Calculated properties

O interstitial near the amorphous Al2O3/amorphous InGa3Zn2O8 interface, d = 4.4 Å into a-InGa3Zn2O8 (interface 1), coordination 1 In + 2 O for charge +2 and 1 Ga + 1 In + 1 Zn for charge -2; HSE06 hybrid DFT (remark: one site in one model; its depth differs with its charge; this method missed its lab check); Hubbard U of the defect level, U_eff, with q = +1 as the middle charge state 0.12 eV
interstitial O near the interface of SiO2 with the ±c faces of 4H-SiC, 4.9 Å inside 4H-SiC at interface 2 with SiO2 (C face, (000-1)), bonds to 1 C plus 2 Si in the +2 charge state and to 3 Si in the -2 charge state; HISS (remark: one site in one model; the same calculation in HSE06 missed its lab check); Hubbard U of the defect level, U_eff, with q = +1 as the middle charge state 0.81 eV; Hubbard U of the defect level, U_eff, with q = 0 as the middle charge state 3.34 eV; Hubbard U of the defect level, U_eff, with q = -1 as the middle charge state -1.44 eV
N_O near the a-SiO2/a-InGaZnO4 interface, layer: amorphous InGaZnO4, distance from interface 1: 6.5 Å, bonded atoms: 1 Ga + 1 In + 1 Zn; TASK (remark: one site in one model; includes a wider rearrangement of the stack; not converged with the cell's size; an unsure charge correction; the same calculation in HSE06 missed its lab check); Hubbard U of the defect level, U_eff, with q = +3 as the middle charge state -1.35 eV